r2SCAN+rVV10 run on HfSe3 (P21/m), (001) surface finished: valence band maximum below the vacuum level = 5.58 eV
DFT (r2SCAN) run on strontium platinum oxide (Sr4PtO6) (R-3c), (11-20) surface finished: valence band maximum below the vacuum level = 3.26 eV
DFT (r2SCAN) run on Cu2GeO3 (Cc), (010) surface finished: valence band maximum below the vacuum level = 5.03 eV
r2SCAN+rVV10 run on Au2O(SeO3)2 (Pcca), (010) surface finished: valence band maximum below the vacuum level = 5.85 eV
DFT (r2SCAN) run on magnesium zinc sulfide (Mg2ZnS3) (Cc), (010) surface finished: valence band maximum below the vacuum level = 6.69 eV
r2SCAN+rVV10 run on SiAsS (Pnna), (001) surface finished: valence band maximum below the vacuum level = 6.17 eV
DFT (r2SCAN) run on copper manganese vanadium oxide (CuMnVO4) (Cmcm), (010) surface finished: valence band maximum below the vacuum level = 5.80 eV
DFT (r2SCAN) run on CaY2Ge4O12 (P4/nbm), (110) surface finished: valence band maximum below the vacuum level = 6.25 eV
DFT (r2SCAN) run on potassium bismuth oxide (K3BiO4) (P-1), (01-1) surface finished: valence band maximum below the vacuum level = 4.13 eV
DFT (r2SCAN) run on double perovskite Ca2MgIrO6, (010) surface finished: valence band maximum below the vacuum level = 5.66 eV
DFT (r2SCAN) run on half-Heusler LaPdBi, (100) surface finished: valence band maximum below the vacuum level = 3.58 eV
DFT (r2SCAN) run on CdIn4Sb4Se (R3m), (11-20) surface finished: valence band maximum below the vacuum level = 4.90 eV
r2SCAN+rVV10 run on sodium indium telluride (NaInTe2) (I4/mcm), (100) surface finished: valence band maximum below the vacuum level = 5.79 eV
DFT (r2SCAN) run on lanthanum beryllium gallium oxide (La2BeGa2O7) (P-421m), (201) surface finished: valence band maximum below the vacuum level = 5.95 eV
DFT (r2SCAN) run on zinc beryllium sulfide (ZnBeS2) (I-42d), (102) surface finished: valence band maximum below the vacuum level = 6.56 eV
r2SCAN+U+rVV10 run on VO2(M1) (P21/c), (11-1) surface finished: valence band maximum below the vacuum level = 6.44 eV
r2SCAN+U run on delafossite CuFeO2 (R-3m), (01-12) surface finished: valence band maximum below the vacuum level = 5.40 eV
r2SCAN+U run on MgNiO2 (R-3m), (10-14) surface finished: valence band maximum below the vacuum level = 4.97 eV
r2SCAN+rVV10 run on orthorhombic La2Ti2O7 (Cmc21), (010) surface finished: valence band maximum below the vacuum level = 6.85 eV
DFT (r2SCAN) run on ZrGe11N16 (Pm), (010) surface finished: valence band maximum below the vacuum level = 5.15 eV
DFT (r2SCAN) run on Zn2SeS (P-4m2), (112) surface finished: valence band maximum below the vacuum level = 6.10 eV
DFT (r2SCAN) run on ilmenite CdTiO3 (R-3), (0001) surface finished: valence band maximum below the vacuum level = 5.81 eV
r2SCAN+rVV10 run on SiAs4S8 (F-43m), (210) surface finished: valence band maximum below the vacuum level = 5.46 eV
DFT (r2SCAN) run on ZnAlPSe (R3m), (11-20) surface finished: valence band maximum below the vacuum level = 5.98 eV
r2SCAN+rVV10 run on Hg2SeS (P-4m2), (110) surface finished: valence band maximum below the vacuum level = 5.63 eV
DFT (r2SCAN) run on La2Si3O9 (P63/m), (10-10) surface finished: valence band maximum below the vacuum level = 6.25 eV
DFT (r2SCAN) run on neodymium tantalum oxide (NdTa3O9) (P21/m), (10-2) surface (remark: 4f levels left out) finished: valence band maximum below the vacuum level = 6.98 eV
DFT (r2SCAN) run on Cs3Ca2F7 (I4/mmm), (001) surface finished: valence band maximum below the vacuum level = 6.38 eV
r2SCAN+rVV10 run on calcium oxide (CaO), (411) surface finished: valence band maximum below the vacuum level = 3.91 eV
DFT (r2SCAN) run on zinc tin nitride (ZnSnN2) (Pmc21), (010) surface finished: valence band maximum below the vacuum level = 5.59 eV
DFT (r2SCAN) run on Ca2MnGe2O7 (P-421m), (101) surface finished: valence band maximum below the vacuum level = 4.42 eV
DFT (r2SCAN) run on rock-salt SrPo, (100) surface finished: valence band maximum below the vacuum level = 4.56 eV